According to PET-OMat-S (machine-learned potential), a substitutional zinc impurity at the aluminum site (ZnAl) in BaAgAlH6 [F-43m] (1 out of 4) has a substitution energy of 1.03 eV.
According to PET-OMat-S+D3(BJ) (machine-learned potential), I substituting for Se in Cu2CdSiS2Se2 [Fmm2] (1 in 8) has a substitution energy of 1.05 eV.
According to GGA-PBEsol, Hf4CuZn [P4/mcc] has a near-Fermi-level density of states (DOS, window half-width ≈ 0.4 eV) of 1.123 states/eV per atom.
According to MS-B86bl, a sheet of MnCo2Se6 [C2/m] (1 monolayer) has a near-Fermi-level density of states (DOS, window half-width ≈ 0.2 eV) of 0.383 states/eV per atom, a spin polarization near EF of 13.01 % and a maximum local spin moment of 3.040 μ_B.
At the r²SCAN level, a neutral Sc vacancy (next to 2 Sb and 4 Te) in Sc5SbTe4 [I4/m] (30-atom cell) shows a near-Fermi-level density of states (DOS, window half-width ≈ 0.4 eV) of 0.620 states/eV per atom.
According to GGA-PBEsol, Nb3WMo2 [Cm] has a near-Fermi-level density of states (DOS, window half-width ≈ 0.2 eV) of 0.577 states/eV per atom, a modulus of rigidity (Hill average) of 94.58 GPa, a Young's modulus (Voigt–Reuss–Hill average) of 250.3 GPa, a Poisson's ratio (Hill) of 0.323, a longitudinal sound velocity vl (polycrystalline) of 5.721 km/s and a speed of sound (shear waves, polycrystal) of 2.923 km/s.
According to MS-PBEl, the (001) surface of HfTi2Sb [Cmcm] (3.9 Å film) (remark: doubtful: it includes the strain energy of another functional's geometry) has a surface energy σ of 1.78 J m⁻².
At the HSE level, a (110) film of Tl5BiTe4 (≈9-Å-thick layer with the outermost Tl substituted by In, indices in the ordered crystal's lattice basis) shows a valence band maximum below the vacuum level of 4.63 eV.
According to r²SCAN+D3(BJ), Mg3ZnAl (110) [C2/m] (slab thickness = 4.2 Å) (remark: doubtful) has a near-Fermi-level density of states (DOS, window half-width ≈ 0.2 eV) of 0.563 states/eV per atom.
At the GGA-PBEsol level, NaCdPS4 (100) [I-4] (slab thickness = 9.6 Å) shows a surface energy σ of 0.21 J m⁻².
According to HSE, Cu4Si2SeS5 [Cm] has a heat of formation of -0.55 eV per atom.
At the HSE level, a neutral nickel-on-germanium antisite defect (NiGe) (9-fold site) in Hf2TiNi4Ge4 [Immm] (33-atom supercell, elemental reference states) (remark: doubtful: it includes the strain energy of another functional's geometry) shows a formation energy E_f of 2.43 eV.
According to DFT-LDA, In3Al2AsSb4 (100) [C2] (slab thickness = 9.9 Å) (remark: doubtful: it includes the strain energy of another functional's geometry) has a surface energy σ of 0.75 J m⁻².
At the r²SCAN+D4 level, a substitutional indium impurity at the cadmium site (InCd) (site 5 of 5) in Cd5ZnSe5Te [Pmm2] (1 out of 10) (remark: doubtful) shows a total spin magnetic moment of the cell of 0.107 μ_B and a maximum local spin moment of 0.026 μ_B.
At the r²SCAN level, a neutral missing silver atom (VAg) in La2YAg [C2/m] (simulation box of 32 atoms) shows a near-Fermi-level density of states (DOS, window half-width ≈ 0.4 eV) of 1.156 states/eV per atom.
According to MACE-MPA-0 (machine-learned potential), the (010) surface of ZrIr6Al5 [Cmmm] (18.8 Å film) has a surface energy σ of 1.84 J m⁻².